DFT results

formula  symmetry  system  functional  remark  net spin moment [Bohr magnetons per atom]
CuAgF3  #62  (100) surface, film thickness 8.3 Å  r2SCAN  doubtful  0.20